formula & case & method & remark & result \\
\hline
hydroxylated m-ZrO$_2$(-111) slab with 4.5 bridge-bonded OH per nm² of surface & surface Zr atom (bonded to 6 O, and to O of the adsorbate; 1.6 Å below the adsorbate-free surface's top heavy atom; one of 2 alike) beside the adsorbed product of the step O-H* + MoO2Cl2 → O-MoO2Cl* + HCl, 0.75 nm⁻² coverage & HSE06 ΔSCF on r2SCAN+rVV10 geometries & its lab check passed, but had no case like this; the product may have lower forms; less sure for a transition metal in a compound & Zr 3d5/2 relative binding energy (substrate line set to zero) 0.05 eV \\
clean (100) surface of silicon with p(2×2) ordering of buckled dimers & Zr atom (bonded to 4 Cl, and to 2 Si of the surface) of intact adsorbed ZrCl4, 0.85 nm⁻² coverage & HSE06 ΔSCF on r2SCAN+rVV10 geometries & not checked against measurements; partly dissociated, with a bond stretched by over 18%; at best metastable, as a reacted form is lower; less sure, as electrons probably drifted into a level that the hole pulls down; less sure for a transition metal in a compound & Zr 3d5/2 chemical shift referenced to the zirconium atom bonded to 4 Cl in the free ZrCl$_4$ molecule -3.59 eV \\
hydroxylated α-Al$_2$O$_3$(0001) (15.3 bridging OH/nm²) & Zr atom (bonded to 4 I, and to 3 O of the surface) of intact adsorbed ZrI4, 0.73 nm⁻² coverage & r2SCAN ΔSCF on r2SCAN+rVV10 geometries & not checked against measurements; less sure for a transition metal in a compound & Zr 3d5/2 chemical shift referenced to the zirconium atom bonded to 4 I in the free ZrI$_4$ molecule -1.96 eV; Zr 3d5/2 binding-energy shift excluding final-state relaxation, relative to Zr coordinated to 4 I in gaseous ZrI$_4$ -1.18 eV; final-state component ΔE$_{final}$ of the Zr 3d5/2 shift from Zr bonded to 4 I in ZrI$_4$ gas -0.78 eV \\
α-cristobalite SiO2(101) with 4.9 single silanols per nm² & Zr atom (in C7H11NZr; bonded to N and 5 C, and to 2 O of the surface) of the adsorbed product of the step O-Zr(C5H5)(NMe2)2* + H → O-Zr(C5H5)(NMe2)* + HNMe2 (earlier: ZrCp(NMe2)3 binds at O-H and loses NMe2 as HNMe2), coverage 0.61 per nm² & PBEsol ΔSCF on r2SCAN+rVV10 geometries & not checked against measurements; the product may have lower forms; about the mean of a spin-split line; less sure for a transition metal in a compound & core-level Zr 3d5/2 binding-energy shift (relative to Zr bonded to 3 N and 5 C in gaseous ZrCp(NMe2)3) 0.35 eV \\